Q: What does HISS+SOC give for the (001) surface plane of Sr2VN3 (C2/c) (thickness t = 12.2 Å)?
A: The calculated band-gap energy is 3.25 eV.

Task: estimate the DFT (PBEsol) result for KTlHgSnTe4 (I222).
Answer: average electron effective mass 0.19 mₑ

Task: estimate the hybrid DFT (HSE06) result for Pb2AlTaO6 (Fm-3m).
Answer: calculated largest gap near EF 3.759 eV and calculated gap between the highest occupied and lowest unoccupied levels 3.759 eV

Task: estimate the MS-B86bl result for the (001) surface plane of Hf2CrN3 (I4/mmm) (thickness t = 19.7 Å) (remark: doubtful: it includes the strain energy of another functional's geometry).
Answer: γ_surf 0.93 J/m²

Q: What does hybrid DFT (HSE06) give for a neutral H interstitial in FePd9Sn2 (P4/mmm) (simulation box of 24 atoms)?
A: The net spin magnetization integrated over the cell is 8.863 Bohr magnetons and the max. atomic spin moment ms is 3.878 Bohr magnetons.

Task: estimate the r²SCAN+rVV10 result for a neutral Ni interstitial in Ca2Pd3NiAs4 (P-4m2) (simulation box of 30 atoms).
Answer: mean density of states in a window of roughly ±0.4 eV centred on EF 0.461 states/eV per atom

Q: What does PET-OMAD-S (machine-learned potential) give for Zr2HfNbSi4Bi4 (I4mm)?
A: The formation energy is -0.43 eV/atom.

Q: What does DFT (PBEsol) give for the (100) surface plane of LaZnNiGe2 (I-4m2) (thickness t = 4.1 Å)?
A: The mean density of states in a window of roughly ±0.2 eV centred on EF is 0.422 states/eV per atom.

Task: estimate the PBEsol+DMFT result for the neutral Fe vacancy (14-fold site) in Fe4CoAl (P4/mmm) (simulation box of 24 atoms).
Answer: largest local d moment surviving at long times in the paramagnet 2.430 Bohr magnetons and largest instantaneous d-electron local moment 2.703 Bohr magnetons

Task: estimate the DFT-LDA result for the (101) surface plane of Mg2Zr2Zn (I4/mmm) (thickness t = 9.3 Å).
Answer: vacuum work function 3.63 eV

Q: What does DFT (PBEsol) give for a neutral Ca interstitial in CaMgCu (P31m) (27-atom cell)?
A: The mean density of states in a window of roughly ±0.4 eV centred on EF is 0.600 states/eV per atom.

Task: estimate the DFT (r2SCAN) result for ScGe2 (C2/c).
Answer: mean density of states in a window of roughly ±0.4 eV centred on EF 0.381 states/eV per atom

Q: What does BEEF-vdW give for Cr3WB4 (Pc)?
A: The formation energy is -0.47 eV/atom.

Q: What does DFT (r2SCAN) give for vanadium-site Cr in ZnV2O4 (I4_1/amd) (on 1 of 8 sublattice sites) (remark: doubtful: the run may have ended in a false, metastable or unconverged electronic or spin state)?
A: The substitutional energy is 0.17 eV.

Q: What does r²SCAN+rVV10 give for the neutral As vacancy (site 5 of 6) in ordered In0.125Al0.875As (Pmm2) (simulation box of 32 atoms) (remark: doubtful)?
A: The net spin magnetization integrated over the cell is 1 Bohr magnetons.

Task: estimate the DFT (r2SCAN) result for SrYAuSe2S (Pm) (remark: doubtful).
Answer: directional harmonic mean hole mass ⟨1/mh*⟩⁻¹ 0.625 mₑ